Simulation summary

Compound  Symmetry  System  Method  Remark  Result  lab value
TiCo2Ge  Fm-3m  -  DFT (PBEsol)  -  DOS within ~0.2 eV of E_F 0.419 states/eV per atom; Fermi velocity averaged over the Fermi surface 2.534 10⁵ m/s; spin polarisation of the electronic states near the Fermi level 22.92 %; largest atomic spin magnetic moment 1.010 μB  -
LaNiAl  C2/m  -  r2SCAN meta-GGA  -  DOS within ~0.2 eV of E_F 0.457 states/eV per atom; ρ_0λ averaged over transport directions 24.13 10⁻¹⁶ Ω m²  -
Cr3Rh  Pm-3m  -  rSCAN  -  DOS within ~0.2 eV of E_F 1.311 states/eV per atom; Fermi velocity averaged over the Fermi surface 3.976 10⁵ m/s  -
Hf2ZrN  Cmmm  -  r²SCAN+rVV10  -  DOS within ~0.2 eV of E_F 0.418 states/eV per atom; Fermi velocity averaged over the Fermi surface 4.292 10⁵ m/s  -
Ta3RuN4  P-3m1  -  r2SCAN meta-GGA  -  DOS within ~0.2 eV of E_F 0.551 states/eV per atom  -
Lu2PdAg  P4/mmm  -  HSE06 hybrid DFT  doubtful  DOS within ~0.2 eV of E_F 0.517 states/eV per atom; Fermi velocity averaged over the Fermi surface 7.245 10⁵ m/s  -
LaSc3N4  P4/mmm  keeping the YSc3N4 lattice  DFT-LDA  -  DOS within ~0.2 eV of E_F 0.161 states/eV per atom  -
Au2CoSnS4  I-42m  -  DFT (PBEsol)  -  DOS within ~0.2 eV of E_F 0.613 states/eV per atom; c11 85.06 GPa; c12 82.93 GPa; c13 74.74 GPa; c33 89.14 GPa; c44 10.99 GPa  -
LaCu4Ga  Cmmm  -  HSE06 hybrid DFT  -  DOS within ~0.2 eV of E_F 0.378 states/eV per atom  -
ZrNb3  Fm-3m  -  OFR2  -  DOS within ~0.2 eV of E_F 1.670 states/eV per atom; Fermi velocity averaged over the Fermi surface 4.444 10⁵ m/s  -
TiW2  I4/mmm  -  r²SCAN+rVV10  -  DOS within ~0.2 eV of E_F 0.943 states/eV per atom; Fermi velocity averaged over the Fermi surface 4.358 10⁵ m/s; ħω_p (directional average) 6.206 eV; free-carrier plasma energy in the ab plane 6.911 eV; c-axis unscreened plasma energy 4.476 eV; ρ_0λ averaged over transport directions 6.862 10⁻¹⁶ Ω m²  -
Y2AgGe  Amm2  on the lattice of Y2AgSi  HSE06 hybrid DFT  -  DOS within ~0.2 eV of E_F 0.450 states/eV per atom; Fermi velocity averaged over the Fermi surface 3.498 10⁵ m/s  -
CaCoCu2  R3m  -  HISS  -  DOS within ~0.2 eV of E_F 0.344 states/eV per atom; spin polarisation of the electronic states near the Fermi level -7.30 %; largest atomic spin magnetic moment 1.953 μB  -
SrHg3Ga  I4mm  uniaxial strain ∥ [100]: -1.5%  r2SCAN meta-GGA  -  DOS within ~0.2 eV of E_F 0.408 states/eV per atom; energy difference ΔE with respect to the unstrained lattice 0.689 meV/atom; axial stress under uniaxial loading (tensile positive) -0.600 GPa  -
Ca2ScSe3  Immm  -  DFT (PBEsol)  -  DOS within ~0.2 eV of E_F 0.377 states/eV per atom  -
Hf4CoPd  P4/mmm  -  r²SCAN+SOC  -  DOS within ~0.2 eV of E_F 0.724 states/eV per atom; largest atomic spin magnetic moment 1.267 μB; largest single-atom μ_orb (magnitude) 0.057 μB  -
HfTaWMo  Pmmm  keeping the TiTaWMo lattice  HSEsol  -  DOS within ~0.2 eV of E_F 0.904 states/eV per atom; Fermi velocity averaged over the Fermi surface 6.403 10⁵ m/s  -
hcp Co  P63/mmc  uniaxial strain ∥ [1-100]: +1%  HSE06 hybrid DFT  doubtful: the cell isn't fully relaxed  DOS within ~0.2 eV of E_F 0.566 states/eV per atom; spin polarisation of the electronic states near the Fermi level -63.44 %; largest atomic spin magnetic moment 2.235 μB; energy difference ΔE with respect to the unstrained lattice -12.12 meV/atom; axial stress under uniaxial loading (tensile positive) 0.365 GPa  unstrained Co (P63/mmc): ordered moment 1.72 μB (for Co, 0 K, neutron diffraction)
Ti3MoC3N  Amm2  -  OFR2  -  DOS within ~0.2 eV of E_F 0.377 states/eV per atom  -
YRu  P63/mmc  -  DFT (PBEsol)  -  DOS within ~0.2 eV of E_F 0.429 states/eV per atom; Fermi velocity averaged over the Fermi surface 6.449 10⁵ m/s; Hill-averaged shear modulus G_H 41.52 GPa; Young's modulus (Voigt–Reuss–Hill average) 110.6 GPa; c11 149.0 GPa; c12 73.03 GPa  -
MgPt2Sn  I4/mmm  -  DFT-LDA  -  DOS within ~0.2 eV of E_F 0.398 states/eV per atom; Fermi velocity averaged over the Fermi surface 8.747 10⁵ m/s; c11 246.1 GPa; c12 91.74 GPa; c13 168.9 GPa; c33 168.8 GPa  -
AgCuAl2  I-4m2  -  r2SCAN meta-GGA  -  DOS within ~0.2 eV of E_F 0.336 states/eV per atom; Fermi velocity averaged over the Fermi surface 9.717 10⁵ m/s; ħω_p (directional average) 7.966 eV; free-carrier plasma energy in the ab plane 8.233 eV; c-axis unscreened plasma energy 7.404 eV; ρ_0λ averaged over transport directions 8.316 10⁻¹⁶ Ω m²  -
FeNi2Te4  C2/m  P = 10 GPa  HSE06 hybrid DFT  -  DOS within ~0.2 eV of E_F 0.366 states/eV per atom  -
Ca2NiPdIn4  Amm2  -  v2-sregTM  -  DOS within ~0.2 eV of E_F 0.425 states/eV per atom  -